First-principles data

* Au₆In in P4/mmm: LDA volume per atom 19 Å³/atom
* LaSc4 in I4/mmm, +2.4% uniaxial strain along [001]: SevenNet-l3i5 (machine-learned potential) volume per atom 27 Å³/atom
* Mg₂Pb₂SSe₃ in P3m1: PBEsol volume per atom 31 Å³/atom
* AlSiS in R-3m, +0.75% biaxial strain in the (0001) plane: LDA volume per atom 21 Å³/atom